First-principles data

DFT-r2SCAN predicts that a neutral hydrogen interstitial defect in NbMo$_2$CN$_2$ in P3m1 (simulation box of 24 atoms) has a D(E) averaged from about 0.4 eV below to about 0.4 eV above E$_F$ of 0.320 states/eV per atom.
DFT-r2SCAN predicts that the PtNiGeSi(100) surface in P2$_1$ (4.9 Å thick film) has a work function of 4.76 eV.
revPBE+SOC gives the TaVC$_2$(110) surface in P4/mmm (4.3 Å thick film) a D(E) averaged from about 0.2 eV below to about 0.2 eV above E$_F$ of 0.480 states/eV per atom.
GLLB-SC predicts that a two-dimensional (2D) nanosheet of BiSb$_3$Te$_2$Se$_4$ has a calculated E$_g$ of 0.97 eV.